Simulation summary

Calculations on the band of the Ge-Cl stretch of Cl bonded to Ge (one mode per cell) at the reacting site before the step H(g) + Cl* → HCl(g) (at a surface Ge atom next to Ge) on Cl-passivated Si(001)-2×1 (lateral cell size 2.4 nm²) with rev-vdW-DF2 yield a harm. freq. of 386 1/cm.
Calculations on a gain peak (mostly the bend of CH bonded to two C and Ru; the lower in wavenumber of 2 such) in the infrared difference spectrum (after less before, reacting groups only, field normal to the surface, 20 cm-1 line width) of the step O-H* + Ru(EtCp)(dmpd) → O-Ru(EtCp)* + Hdmpd (dmpd = 2,4-dimethylpentadienyl) on α-cristobalite SiO2(101) surface with 4.9 single silanol groups per nm² (lateral cell size 1.6 nm²) with r²SCAN+rVV10 (remark: such values missed their lab check in r2SCAN+rVV10; the product may have lower forms) yield a harm. freq. of 1329 1/cm.
With r²SCAN+rVV10, we obtain for the band of the bend of SiH bonded to three N (the lower in wavenumber of 2 such; 15 modes per cell) on β-Si3N4(0001) with 6.0 Si-H and 6.0 NH per nm² (lateral cell size 1.5 nm²) (remark: such values missed their lab check in r2SCAN+rVV10) a harmonic band position averaged over modes with intensities as weights of 856 1/cm and an ω_harm (D in place of H) of 648 1/cm.
Calculations on the band of the Mo-Cl stretch of Cl bonded to Mo (mixed with the skeletal bend at Hf bonded to seven O; 2 modes per cell) at the reacting site after the step O-H* + MoO2Cl2 → O-MoO2Cl* + HCl on hydroxyl-terminated monoclinic HfO2(-111) with 2.3 terminal and 2.3 bridged OH per nm² (lateral cell size 1.3 nm²) with DFT-PBEsol (remark: such values missed their lab check in r2SCAN+rVV10; the product may have lower forms; less sure, as it couples to atoms that were held) yield a harmonic band position averaged over modes with intensities as weights of 414 1/cm.
Calculations on the band of the O-H stretch of OH bonded to two Al (the lower in wavenumber of 2 such; one mode per cell) at the reacting site after the step O-H* + O-HfCl3* → (O)2HfCl2* + HCl (earlier: HfCl4 binds at O-H and loses Cl as HCl) on hydroxylated α-Al2O3(0001) surface with 15.3 bridging OH groups per nm² (lateral cell size 1.4 nm²) with r²SCAN+rVV10 (remark: such values missed their lab check in r2SCAN+rVV10; the product may have lower forms) yield a harm. freq. of 3778 1/cm, a 0→1 transition wavenumber (Morse oscillator estimate) of 3589 1/cm and an ω_harm (D in place of H) of 2750 1/cm.